DFT results

rev-vdW-DF2 gives cyclo-CH2CH2CH2CH2CH2CH2CHCH adsorbed on Rh(111) a shortest bond from adsorbate C to surface Rh of 2.17 Å and a longest C-C bond length within the adsorbate of 1.54 Å.